First-principles data

A Hf interstitial defect in elemental silicon-I (charge +1, spin 3/2, about Td symmetry, nucleus: Si with 4 Si at 2.35 to 2.36 Å, 5.96 Å from the atom with the most spin, mean of 12 alike) was studied in r2SCAN on HSE06 geometries, where its spin density integrated over the atom's Voronoi cell equals 0.009 electrons. B on Si's site next to C on N's site in β-Si3N4 (P63/m) (charge +1, spin 1/2, on the N site with 3 Si at a mean 1.73 Å, about C1 symmetry, nucleus: Si with 3 N at 1.72 to 1.73 Å and 1 C at 1.88 Å, 1.88 Å from the atom with the most spin) was studied in r2SCAN on HSE06 geometries, where its spin density integrated over the atom's Voronoi cell equals 0.004 electrons. A Ta interstitial defect in monoclinic hafnium(IV) oxide (charge 0, spin 1/2, about C1 symmetry, nucleus: Hf with 7 O at 2.04 to 2.26 Å, 3.78 Å from the atom with the most spin) was studied in DD-PBE0 on HSE06 geometries, where its spin density integrated over the atom's Voronoi cell equals 0.004 electrons. The Si vacancy next to a F interstitial defect in 4H-carborundum (4H polytype, charge -1, spin 1, on the hexagonal site of Si, about Cs symmetry, nucleus: Si with 4 C at 1.81 to 1.91 Å, 1.81 Å from the atom with the most spin, mean of 2 alike) was studied in DD-PBE0 on HSE06 geometries, where its spin density integrated over the atom's Voronoi cell equals 0.006 electrons. Within PBEsol on HSE06 geometries, a vacancy of Ga next to a vacancy of P in zinc-blende GaP (F-43m) (charge -3, spin 1/2, about Cs symmetry, nucleus: P with 4 Ga at 2.35 to 2.41 Å, 2.41 Å from the atom with the most spin) is found to have a spin density integrated over the atom's Voronoi cell of 0.056 electrons. The Sn vacancy in rutile tin(IV) oxide (P42/mnm) (charge -1, spin 1/2, about C1 symmetry, nucleus: Sn with 6 O at 1.95 to 2.10 Å, 4.43 Å from the atom with the most spin) was studied in PBEsol on HSE06 geometries (remark: the state is in doubt), where its spin density integrated over the atom's Voronoi cell equals 0.000 electrons. O-site F next to O-site F in alpha-quartz silicon(IV) oxide (charge -1, spin 1/2, about C1 symmetry, nucleus: Si with 4 O at 1.58 to 1.63 Å, 3.14 Å from the atom with the most spin) was studied in PBEsol on HSE06 geometries (remark: this charge is never the stable one), where its spin density integrated over the atom's Voronoi cell equals 0.010 electrons. N on O's site next to interstitial H in Si2N2O (Cmc21) (charge -1, spin 1/2, about Cs symmetry, nucleus: Si with 4 N at 1.70 to 1.82 Å, with the most spin, mean of 2 alike) was studied in PBEsol on HSE06 geometries (remark: this charge is never the stable one), where its spin density integrated over the atom's Voronoi cell equals 0.204 electrons. Within PBEsol on HSE06 geometries, a Cu interstitial defect in zinc-blende SiGe (an ordered alloy, charge 0, spin 1/2, about Td symmetry, nucleus: Si with 4 Ge at 2.40 Å, 9.9 Å from the atom with the most spin, mean of 12 alike) (remark: probably depends on the cell's size) is found to have a spin density integrated over the atom's Voronoi cell of 0.006 electrons. Within hybrid DFT (HSE06), a Zr interstitial in monoclinic zirconium(IV) oxide (charge +1, spin 1/2, about C1 symmetry, nucleus: Zr with 7 O at 2.13 to 2.44 Å and 2 Zr at 2.57 to 2.76 Å, part of the defect and with the most spin) is found to have a spin density integrated over the atom's Voronoi cell of 0.338 electrons, a spin-up minus spin-down s occupation in the atom's PAW sphere of 0.028 electrons, a PAW-sphere p spin population of the atom of 0.008 electrons, a d-orbital spin population in the atom's PAW sphere of 0.203 electrons and a f-electron spin density integrated over the atomic PAW sphere of 0.001 electrons.